Simulation summary

Crystal; Symmetry; System; Functional; Remark; Result
Si₂N₂O; -; N knock-on, sinoite-type, a > b > c, coordinated by 3 Si, 200-atom cell, T = 0 K, initial velocity ~3° from directly away from one bonded atom, 60° from a bond vector toward a neighbor, 14° to c, aimed to miss the N atom 2.5 Å ahead by 1.1 Å, one run at a recoil energy of 15.7 eV; r2SCAN molecular dynamics; -; "ΔE_pot at 26.46 fs (relative to the pristine crystal) 10.63 eV; ΔE_pot at 41.08 fs (relative to the pristine crystal) 12.64 eV; ΔE_pot at 60.53 fs (relative to the pristine crystal) 12.36 eV; ΔE_pot at 88.12 fs (relative to the pristine crystal) 11.92 eV; ΔE_pot at 130.22 fs (relative to the pristine crystal) 11.85 eV; ΔE_pot at 196.89 fs (relative to the pristine crystal) 11.48 eV"
hexagonal GaN; #186; N knock-on, wurtzite phase, primary knock-on atom with 4 Ga nearest neighbors, 192-atom simulation cell, T = 0 K, initial velocity toward one of them ~3° off the bond, 3° from the vector to a nearest neighbor and 71° from the c-axis, aimed 0.1 Å wide of the Ga atom 1.9 Å ahead, one 29.7 eV recoil event; r2SCAN molecular dynamics; -; "ΔE_pot at 2.78 fs (relative to the pristine crystal) 6.26 eV; ΔE_pot at 3.92 fs (relative to the pristine crystal) 15.23 eV; ΔE_pot at 5.14 fs (relative to the pristine crystal) 24.74 eV; ΔE_pot at 8.18 fs (relative to the pristine crystal) 8.23 eV; ΔE_pot at 11.39 fs (relative to the pristine crystal) 1.19 eV; ΔE_pot at 17.54 fs (relative to the pristine crystal) 4.79 eV"
AlF₃; -; Al knock-on, α-AlF₃, 6 F neighbours, 176-atom supercell at 0 K, PKA direction [1 -0.14 -0.86 -0.18], 22° from the closest bond direction, impact parameter 0.5 Å with the F atom 4.1 Å ahead, single trajectory at E_PKA = 56.3 eV; RPBE on r2SCAN geometries; not checked against measurements; highest potential energy of any trajectory frame, referenced to the ideal crystal 35.14 eV
Sb2Te3; -; recoiling Te atom, tetradymite structure, bonded to 3 Sb, 140-atom cell at 0 K, at r2SCAN+rVV10's lattice, kicked along [-0.48 1 -0.52 -0.01], 46° from pointing at a bonded neighbour, on a line that passes 0.2 Å from the Te atom 4.3 Å ahead, one trajectory after a recoil of 14.3 eV; r2SCAN molecular dynamics; -; "ΔE_pot at 80.54 fs (relative to the pristine crystal) 5.41 eV; ΔE_pot at 119.08 fs (relative to the pristine crystal) 7.45 eV; ΔE_pot at 179.17 fs (relative to the pristine crystal) 9.17 eV; ΔE_pot at 261.67 fs (relative to the pristine crystal) 9.26 eV; ΔE_pot at 396.67 fs (relative to the pristine crystal) 8.21 eV; ΔE_pot at 591.67 fs (relative to the pristine crystal) 6.49 eV"
cubic AlSb; #216; Al knock-on, primary knock-on atom with 4 bonds to Sb, given 18.8 eV of kinetic energy along [-1 -0.72 0.65], 11° from head-on with a bonded neighbor, aimed 0.5 Å wide of the Sb atom 2.6 Å ahead, one 144-atom simulation at 0 K; HSE06 on r2SCAN geometries; not checked against measurements; highest potential energy of any trajectory frame, referenced to the ideal crystal 14.76 eV
HfO2; -; recoiling Hf atom, monoclinic baddeleyite structure, axes a < b < c, β = 99°, bonded to 7 O, 192-atom cell at 0 K, kicked along [-0.66 0.46 -1], 10° from pointing at a bonded neighbour, on a line that passes 0.4 Å from the O atom 2.2 Å ahead, one trajectory after a recoil of 61.6 eV; RPBE on r2SCAN geometries; not checked against measurements; highest potential energy of any trajectory frame, referenced to the ideal crystal 44.58 eV
cubic GaP; #216; Ga knock-on, primary knock-on atom with 4 bonds to P, given 27.1 eV of kinetic energy along [-1 0.15 0.55], 46° from head-on with a bonded neighbor, aimed 1.1 Å wide of the P atom 4.4 Å ahead, one 144-atom simulation at 0 K; PBEsol on r2SCAN geometries; not checked against measurements; highest potential energy of any trajectory frame, referenced to the ideal crystal 17.08 eV
BN; -; N knock-on, hexagonal BN structure, atom with 3 B neighbours, 192 atoms at 0 K, lattice from r2SCAN+rVV10, recoil direction [-0.1 -0.52 0.62 1] (77° from a bond), passing 1.2 Å from the B atom 3.0 Å along the path, one run with a 24.8 eV recoil; HSE06 on r2SCAN geometries; not checked against measurements; highest potential energy of any trajectory frame, referenced to the ideal crystal 20.44 eV
AlAs; F-43m; recoiling Al atom, bonded to 4 As, 144-atom cell at 0 K, kicked about 3° off [110], 38° from pointing at a bonded neighbour, on a line that passes 0.2 Å from the Al atom 4.0 Å ahead, one trajectory after a recoil of 11.9 eV; HSE06 on r2SCAN geometries; not checked against measurements; highest potential energy of any trajectory frame, referenced to the ideal crystal 10.55 eV